First-principles data

We ran DFT-r2SCAN on KAl2F7 (#65) and found that its frequency of the lowest Γ-point optical mode (negative values denote imaginary frequencies) is -92.59 cm⁻¹, its relative permittivity ε_r (electronic contribution, averaged over directions) is 2.049 and its orientationally averaged refractive index in the long-wavelength limit is 1.431.
When BaTa2O6 (P-31m) (+0.8% biaxial strain in the (0001) plane) is calculated with DFT-PBEsol, the frequency of the lowest Γ-point optical mode (negative values denote imaginary frequencies) is 29.21 cm⁻¹, the Tr(κ_L)/3 at 300 K is 3.277 W/m-K, the lattice thermal conductivity perpendicular to the c axis at 300 K is 4.029 W/m-K, the lattice thermal conductivity in the c direction at 300 K is 1.774 W/m-K and the orientation-averaged phonon thermal conductivity at 300 K for isotopically pure material is 3.281 W/m-K.
When Ga2AlP2N (I-4m2) is calculated with PET-OMAD-S (machine-learned potential), the frequency of the lowest Γ-point optical mode (negative values denote imaginary frequencies) is 107.9 cm⁻¹.
We ran DFT-PBEsol on monoclinic Cu2GeS3 (+1.5% biaxial strain in the (010) plane) and found that its frequency of the lowest Γ-point optical mode (negative values denote imaginary frequencies) is 68.13 cm⁻¹.
We ran DFT-PBEsol on In3GaP3As (#38) (+3% biaxial strain in the (001) plane) and found that its frequency of the lowest Γ-point optical mode (negative values denote imaginary frequencies) is 50.59 cm⁻¹.
When Hg7S2Se2Te3 (#12) is calculated with MACE-MPA-0 (machine-learned potential), the frequency of the lowest Γ-point optical mode (negative values denote imaginary frequencies) is -83.38 cm⁻¹.
When Ca2PdAu (Fm-3m) (-0.5% biaxial strain in the (110) plane) is calculated with DFT-HSE06, the frequency of the lowest Γ-point optical mode (negative values denote imaginary frequencies) is 48.08 cm⁻¹.
We ran DFT-r2SCAN on CdZn3Se2Te2 (Cm) (+3.6% biaxial strain in the (001) plane, other dimensions held) and found that its frequency of the lowest Γ-point optical mode (negative values denote imaginary frequencies) is 43.96 cm⁻¹.
We ran DFT-PBEsol on paramontroseite VO2 (#62) (+5.4% shear strain between [001] and [100]) and found that its frequency of the lowest Γ-point optical mode (negative values denote imaginary frequencies) is 60.84 cm⁻¹.
We ran PET-OMat-S (machine-learned potential) on Ga2AlAsSb2 (#119) and found that its frequency of the lowest Γ-point optical mode (negative values denote imaginary frequencies) is 29.66 cm⁻¹.
We ran DFT-r2SCAN on wurtzite AlN (+1.12% shear strain between [0001] and [11-20]) and found that its frequency of the lowest Γ-point optical mode (negative values denote imaginary frequencies) is 249.5 cm⁻¹, its relative permittivity ε_r (electronic contribution, averaged over directions) is 4.201 and its orientationally averaged refractive index in the long-wavelength limit is 2.050. In experiments on unstrained AlN (P63mc), the electronic permittivity is 4.6 and the refractive index is 2.15 (infrared).
When Sc2CdGa3 (#156) is calculated with DFT-PBEsol, the frequency of the lowest Γ-point optical mode (negative values denote imaginary frequencies) is 92.50 cm⁻¹, the phonon contribution to the basal-plane electrical resistivity at 300 K is 31.02 μΩ·cm, the 300 K lattice-scattering resistivity along c is 109.7 μΩ·cm, the electron-phonon coupling constant λ is 0.381 and the mean free path l_e of conduction electrons at 300 K is 5.479 nm.
We ran DFT-PBEsol on Sc3CuO6 (#2) (-1.5% biaxial strain in the (010) plane) and found that its frequency of the lowest Γ-point optical mode (negative values denote imaginary frequencies) is 141.9 cm⁻¹.
We ran MACE-MPA-0 (machine-learned potential) on La2Au3Ag (#25) and found that its frequency of the lowest Γ-point optical mode (negative values denote imaginary frequencies) is 37.54 cm⁻¹.
We ran MACE-MPA-0 (machine-learned potential) on AgScMnCl6 (P312) and found that its frequency of the lowest Γ-point optical mode (negative values denote imaginary frequencies) is 12.38 cm⁻¹.
When MnAl (#123) is calculated with DFT-HSE06 (remark: doubtful), the frequency of the lowest Γ-point optical mode (negative values denote imaginary frequencies) is 279.8 cm⁻¹.
We ran CHGNet 0.3.0 (machine-learned potential) on Ag6AsPS8 (#6) (-2.4% uniaxial strain along [100], other dimensions held) and found that its frequency of the lowest Γ-point optical mode (negative values denote imaginary frequencies) is -25.90 cm⁻¹.
When ScSi2 (#63) (on the lattice of ScGe2) is calculated with PET-OMAD-S (machine-learned potential), the frequency of the lowest Γ-point optical mode (negative values denote imaginary frequencies) is 113.8 cm⁻¹.
When Al2TeSe4 (#87) (+2% biaxial strain in the (001) plane) is calculated with DFT-PBEsol, the frequency of the lowest Γ-point optical mode (negative values denote imaginary frequencies) is 90.99 cm⁻¹, the Tr(κ_L)/3 at 300 K is 3.973 W/m-K, the lattice thermal conductivity perpendicular to the c axis at 300 K is 3.402 W/m-K, the lattice thermal conductivity in the c direction at 300 K is 5.116 W/m-K and the orientation-averaged phonon thermal conductivity at 300 K for isotopically pure material is 4.071 W/m-K.
We ran PET-OMat-S (machine-learned potential) on Pd6CuAu2Zn3 (#65) (at 5 GPa) and found that its frequency of the lowest Γ-point optical mode (negative values denote imaginary frequencies) is 68.59 cm⁻¹.
We ran DFT-r2SCAN on Sr3Sc4O9 (#146) and found that its frequency of the lowest Γ-point optical mode (negative values denote imaginary frequencies) is 43.47 cm⁻¹, its relative permittivity ε_r (electronic contribution, averaged over directions) is 4.009, its orientationally averaged refractive index in the long-wavelength limit is 2.002 and its linear birefringence (e-ray index minus o-ray index) is 0.045.
When CH4 (#217) (at 2 GPa) is calculated with HSE06+D3 (remark: doubtful: the pseudopotential, basis or grid may have caused an error), the frequency of the lowest Γ-point optical mode (negative values denote imaginary frequencies) is 231.7 cm⁻¹.
When SrAg2SiSTe3 (#8) is calculated with DFT-PBEsol, the frequency of the lowest Γ-point optical mode (negative values denote imaginary frequencies) is 16.78 cm⁻¹.
When NaSnAs (#186) is calculated with PET-OMat-S+D3(BJ) (machine-learned potential), the frequency of the lowest Γ-point optical mode (negative values denote imaginary frequencies) is 35.86 cm⁻¹, the Tr(κ_L)/3 at 300 K is 1.717 W/m-K, the lattice thermal conductivity perpendicular to the c axis at 300 K is 2.055 W/m-K, the lattice thermal conductivity in the c direction at 300 K is 1.043 W/m-K and the orientation-averaged phonon thermal conductivity at 300 K for isotopically pure material is 1.731 W/m-K.